## C<sub>14</sub>H<sub>14</sub>CdO<sub>8</sub> (P-1, No. 2)
r²SCAN+rVV10 shifted to the HSE06 gap results
static index of refraction (electronic only): 1.79
high-frequency dielectric constant: 3.22
index of refraction at 589 nm: 1.85
zero-frequency electronic birefringence Δn(0): 0.457
birefringence at a wavelength of 589 nm: 0.542
Abbe number: 17

## Rb<sub>2</sub>Pu<sub>2</sub>O<sub>5</sub> (P4/mmm, No. 123)
r²SCAN shifted to the HSE06 gap results
static index of refraction (electronic only): 2.06
high-frequency dielectric constant: 4.24
index of refraction at 589 nm: 2.18
zero-frequency electronic birefringence Δn(0): 0.330
birefringence at a wavelength of 589 nm: 0.464
photon energy hν at the 1 per micron onset of direct absorption: 2.68 eV

## C<sub>9</sub>H<sub>14</sub>Cl<sub>3</sub>HgN (Ama2, No. 40)
r²SCAN+rVV10 shifted to the HSE06 gap results
static index of refraction (electronic only): 1.73
high-frequency dielectric constant: 2.98
index of refraction at 589 nm: 1.76
zero-frequency electronic birefringence Δn(0): 0.183
birefringence at a wavelength of 589 nm: 0.202
Abbe number: 28

## Th<sub>3</sub>AsN<sub>3</sub> (R-3, No. 148)
r²SCAN shifted to the HSE06 gap results
static index of refraction (electronic only): 2.94
high-frequency dielectric constant: 8.65
index of refraction at 589 nm: 3.08
zero-frequency electronic birefringence Δn(0): 0.044
birefringence at a wavelength of 589 nm: 0.185
photon energy hν at the 1 per micron onset of direct absorption: 1.10 eV

## CsZnAlAs<sub>2</sub> (Cmme, No. 67)
r²SCAN+rVV10 shifted to the HSE06 gap results
static index of refraction (electronic only): 2.69
high-frequency dielectric constant: 7.23
index of refraction at 589 nm: 3.02
zero-frequency electronic birefringence Δn(0): 0.249
birefringence at a wavelength of 589 nm: 0.394
photon energy hν at the 1 per micron onset of direct absorption: 2.41 eV

## C<sub>7</sub>H<sub>7</sub>CuNO<sub>6</sub> (C2/c, No. 15)
r²SCAN+rVV10 shifted to the HSE06 gap results
static index of refraction (electronic only): 1.70
high-frequency dielectric constant: 2.91
index of refraction at 589 nm: 1.73
zero-frequency electronic birefringence Δn(0): 0.288
birefringence at a wavelength of 589 nm: 0.305
Abbe number: 41

## BaScTe<sub>3</sub> (C2/m, No. 12)
r²SCAN+rVV10 shifted to the HSE06 gap results
static index of refraction (electronic only): 3.00
high-frequency dielectric constant: 8.97
index of refraction at 589 nm: 3.75
zero-frequency electronic birefringence Δn(0): 0.703
birefringence at a wavelength of 589 nm: 1.225
photon energy hν at the 1 per micron onset of direct absorption: 1.75 eV

## Ca<sub>2</sub>Mg(BO<sub>3</sub>)<sub>2</sub> (R-3m, No. 166)
r²SCAN shifted to the HSE06 gap results
static index of refraction (electronic only): 1.72
high-frequency dielectric constant: 2.96
index of refraction at 589 nm: 1.74
zero-frequency electronic birefringence Δn(0): 0.081
birefringence at a wavelength of 589 nm: 0.085
Abbe number: 58

## RbTlSO₄ (Cmcm)
r²SCAN shifted to the HSE06 gap results
static index of refraction (electronic only): 1.71
high-frequency dielectric constant: 2.93
index of refraction at 589 nm: 1.74
zero-frequency electronic birefringence Δn(0): 0.015
birefringence at a wavelength of 589 nm: 0.019
Abbe number: 37

## Mn<sub>2</sub>GaCrO<sub>6</sub> (P1, No. 1)
r²SCAN+U shifted to the HSE06 gap results
static index of refraction (electronic only): 2.33
high-frequency dielectric constant: 5.41
index of refraction at 589 nm: 2.55
zero-frequency electronic birefringence Δn(0): 0.235
birefringence at a wavelength of 589 nm: 0.405
photon energy hν at the 1 per micron onset of direct absorption: 2.59 eV

## Ba<sub>2</sub>IClF<sub>2</sub> (P4mm, No. 99)
r²SCAN+rVV10 shifted to the HSE06 gap results
static index of refraction (electronic only): 1.79
high-frequency dielectric constant: 3.20
index of refraction at 589 nm: 1.82
zero-frequency electronic birefringence Δn(0): 0.021
birefringence at a wavelength of 589 nm: 0.023
Abbe number: 39

## LiTlZnSe2 (C2/m)
r²SCAN shifted to the HSE06 gap results
static index of refraction (electronic only): 2.62
high-frequency dielectric constant: 6.87
index of refraction at 589 nm: 2.91
zero-frequency electronic birefringence Δn(0): 0.162
birefringence at a wavelength of 589 nm: 0.259
photon energy hν at the 1 per micron onset of direct absorption: 2.45 eV